Calculated properties

AgFr$_2$SbCl$_6$ [Fm$\bar{3}$m], neutral chlorine interstitial (Cl$_\text{i}$), 30-atom host supercell, chemical potentials taken from the elemental phases by DFT (r2SCAN) => ΔE$_f$ 1.53 eV
Zn$_2$Ag$_2$Sr$_3$P$_4$ [P$\bar{3}$m1], neutral phosphorus vacancy (V$_\text{P}$) (4-fold site), 33-atom host supercell, chemical potentials taken from the elemental phases by optPBE-vdW (remark: doubtful: it includes the strain energy of another functional's geometry) => ΔE$_f$ 2.73 eV
Nb$_2$TaV$_2$C$_5$ [C2/m], neutral carbon vacancy (Vac$_\text{C}$) (next to 2 Nb and 4 V), 30-atom host supercell, chemical potentials taken from the elemental phases by DFT (r2SCAN) => ΔE$_f$ -0.01 eV
Si4CGe3 [Pmm2], neutral Si vacancy (next to 4 Ge), 32-atom cell, from the pure elements by hybrid DFT (HSE06) (remark: doubtful: it includes the strain energy of another functional's geometry) => ΔE$_f$ 2.33 eV